Task: estimate the r²SCAN+U result for the lanthanum copper gallium oxide La3Cu2GaO9 in P-3c1, no. 165.
Answer: volume 11.7 Å³/atom

Q: What does r²SCAN give for the tin silicide SnSi6 in P-3m1, no. 164?
A: The net magnetic moment is 0.00 μB/atom.